Q: What does PBEsol give for TiCd2O4 (P4322)?
A: The volume is 13.0 Å³/atom.

Task: estimate the r2SCAN result for a neutral O vacancy (site 2 of 6) in In2GaAlO6 (P1) (30-atom cell).
Answer: theoretical widest gap near the Fermi level 2.036 eV and theoretical gap between filled and empty levels 2.036 eV

Task: estimate the LDA+U result for a substitutional gold impurity at the platinum site in PtN2O2 (R-3m) (1 in every 7 substituted) (remark: doubtful).
Answer: theoretical widest gap near the Fermi level 0.635 eV

Q: What does PBEsol+SOC give for VTeI (P21/m) (remark: doubtful)?
A: The hole mass (harmonic mean over directions) is 2.644 m_e.